BaCaSb in #129 by PET-MAD-S 1.6 (machine-learned potential) (remark: without LO-TO splitting) -> maximum zone-center phonon frequency (no LO-TO splitting) 199 cm⁻¹
C13H9NSe in #19, P = 4 GPa by rVV10 (remark: without LO-TO splitting) -> maximum zone-center phonon frequency (no LO-TO splitting) 3180 cm⁻¹
CoNi5Ti in #107 by EAM (force field) (remark: without LO-TO splitting) -> maximum zone-center phonon frequency (no LO-TO splitting) 307 cm⁻¹
C10H6Tl2F4N4 in C2/m by r2SCAN+D3(BJ) (remark: without LO-TO splitting) -> maximum zone-center phonon frequency (no LO-TO splitting) 3327 cm⁻¹
WCo4Al in #216 by HSE06 (remark: doubtful; without LO-TO splitting) -> maximum zone-center phonon frequency (no LO-TO splitting) 393 cm⁻¹
MgCoPb in #129 by vdW-DF2 (remark: without LO-TO splitting) -> maximum zone-center phonon frequency (no LO-TO splitting) 245 cm⁻¹
MnCd2 in #123 by r²SCAN (remark: not the ground state; without LO-TO splitting) -> maximum zone-center phonon frequency (no LO-TO splitting) 220 cm⁻¹
ZnZr4In5 in #123 by PBEsol (remark: without LO-TO splitting) -> maximum zone-center phonon frequency (no LO-TO splitting) 190 cm⁻¹
ordered KBr0.5I0.5 in #123 by LDA (remark: without LO-TO splitting) -> maximum zone-center phonon frequency (no LO-TO splitting) 152 cm⁻¹
Fe5Pt3 in #139 by MACE-MPA-0 (machine-learned potential) (remark: without LO-TO splitting) -> maximum zone-center phonon frequency (no LO-TO splitting) 225 cm⁻¹
ZrFeRhGa in #216 by MACE-MPA-0 (machine-learned potential) (remark: without LO-TO splitting) -> maximum zone-center phonon frequency (no LO-TO splitting) 199 cm⁻¹
CaSeF6 in #12 by PET-MAD-S 1.6 (machine-learned potential) (remark: without LO-TO splitting) -> maximum zone-center phonon frequency (no LO-TO splitting) 539 cm⁻¹
RbKZnS in #216 by AM05+U (remark: without LO-TO splitting) -> maximum zone-center phonon frequency (no LO-TO splitting) 116 cm⁻¹
Ti3SiGe in #63 by HSE06 (remark: without LO-TO splitting) -> maximum zone-center phonon frequency (no LO-TO splitting) 424 cm⁻¹
C3H7NO2Te in #19 by MACE-MPA-0+D3(BJ) (machine-learned potential) (remark: doubtful: it relaxed to a cell whose proportions differ from the given one's by over 8%; without LO-TO splitting) -> maximum zone-center phonon frequency (no LO-TO splitting) 3172 cm⁻¹
Sc4InAl2N7 in #166 by SevenNet-0+D3(BJ) (machine-learned potential) (remark: without LO-TO splitting) -> maximum zone-center phonon frequency (no LO-TO splitting) 704 cm⁻¹
Re3Fe7Ni2Pd2 in #99 by SevenNet-0 (machine-learned potential) (remark: doubtful: it relaxed to a cell whose proportions differ from the given one's by over 8%; without LO-TO splitting) -> maximum zone-center phonon frequency (no LO-TO splitting) 290 cm⁻¹
Mn6C2O in P42/mnm by PBEsol (remark: without LO-TO splitting) -> maximum zone-center phonon frequency (no LO-TO splitting) 711 cm⁻¹
Ba2IrN6 in #225 by HSE06 (remark: without LO-TO splitting) -> maximum zone-center phonon frequency (no LO-TO splitting) 617 cm⁻¹
Ti4IrRh3As4 in #215 by PBEsol (remark: without LO-TO splitting) -> maximum zone-center phonon frequency (no LO-TO splitting) 300 cm⁻¹
A15 V3Ge by r²SCAN (remark: without LO-TO splitting) -> maximum zone-center phonon frequency (no LO-TO splitting) 279 cm⁻¹
CoPtCu3Al3 in P4mm by PBEsol (remark: without LO-TO splitting) -> maximum zone-center phonon frequency (no LO-TO splitting) 382 cm⁻¹
MoRuCo in #38 by MACE-MPA-0 (machine-learned potential) (remark: without LO-TO splitting) -> maximum zone-center phonon frequency (no LO-TO splitting) 220 cm⁻¹
RuNiPtAl in #216 by PET-OMat-S (machine-learned potential) (remark: without LO-TO splitting) -> maximum zone-center phonon frequency (no LO-TO splitting) 251 cm⁻¹
MnRu2In3 in #123 by LDA (remark: without LO-TO splitting) -> maximum zone-center phonon frequency (no LO-TO splitting) 215 cm⁻¹
TiNi6Pb in P4/mmm by PET-OMat-S (machine-learned potential) (remark: without LO-TO splitting) -> maximum zone-center phonon frequency (no LO-TO splitting) 272 cm⁻¹
WPd2NiGe2 in #115 by PET-OMat-S (machine-learned potential) (remark: without LO-TO splitting) -> maximum zone-center phonon frequency (no LO-TO splitting) 249 cm⁻¹
CsCaI3 in #63 by MACE-MPA-0 (machine-learned potential) (remark: without LO-TO splitting) -> maximum zone-center phonon frequency (no LO-TO splitting) 182 cm⁻¹
ordered Hg0.5Cd0.5Se0.5Te0.5 in #160, fixed HgZnSeTe cell by r²SCAN (remark: without LO-TO splitting) -> maximum zone-center phonon frequency (no LO-TO splitting) 207 cm⁻¹
CrRuCo4Al2 in #166 by SevenNet-0 (machine-learned potential) (remark: without LO-TO splitting) -> maximum zone-center phonon frequency (no LO-TO splitting) 325 cm⁻¹
SrCaN4 in C2 by PBEsol (remark: without LO-TO splitting) -> maximum zone-center phonon frequency (no LO-TO splitting) 1591 cm⁻¹
hexagonal close-packed Lu, uniaxial strain ε = -0.75% along [11-20] by vdW-DF2 (remark: without LO-TO splitting) -> maximum zone-center phonon frequency (no LO-TO splitting) 116 cm⁻¹